optB88-vdW//rev-vdW-DF2 run on *HCOOH → *COOH + *H on Ru(0001) predosed with chlorine to 5.9 atoms nm⁻², 1.02 nm² cell (remark: the same calculation in rev-vdW-DF2 missed its lab check on clean surfaces' barriers) finished: Ea from the adsorbed reactant = 0.79 eV, reverse Ea relative to isolated adsorbed products = 0.94 eV, transition-state destabilisation relative to the clean surface, both energies referenced to the gas (positive = less stable) = 0.37 eV
binary-encounter-Bethe (BEB) theory on G0W0 levels//ωB97X-D3(BJ) run on gaseous AlH3(AsH3), name: (arsine)trihydridoaluminium (remark: not checked against measurements) finished: total ionisation cross section σ_ion for 12 eV electrons = 0.608 Å², total ionisation cross section σ_ion for 15 eV electrons = 2.17 Å², total ionisation cross section σ_ion for 20 eV electrons = 5.03 Å², total ionisation cross section σ_ion for 30 eV electrons = 8.27 Å², total ionisation cross section σ_ion for 50 eV electrons = 10.0 Å², total ionisation cross section σ_ion for 70 eV electrons = 9.87 Å²
PBE0-D3(BJ) on r2SCAN+rVV10 geometries run on TiSi2O6 glass, reaction Si-O + H2O → Si-OH + H-O of one molecule with one Si-O bond, at one 1.61 Å bond picked as typical, with the attacked Si bonded to 4 O, and the leaving O to 1 Si and 1 Ti at an angle of 139° to the bond (remark: a learned potential made the glass) finished: calculated Γ-point band gap of the cell before the molecule is introduced = 5.76 eV, calculated zone-centre energy gap of the cell before the neighbouring molecule reacts = 5.78 eV
r2SCAN ΔSCF on HSE06 geometries run on HfO2 on In2O3 (both amorphous), O atom (bonded to 1 H at 0.98 Å and 2 In at 2.15 to 2.18 Å; bonded to the added H; 5.6 Å into the amorphous In2O3 from the interface) at Al on In's site with added H (charge +3; 4.1 Å into the amorphous In2O3 from the interface) in a stack (remark: atoms' shifts narrowly missed their lab check; one small model of the interface; includes a wider rearrangement of the stack) finished: O 1s core-level shift with respect to the mean binding energy in the interior of a-In2O3 without the defect = 2.13 eV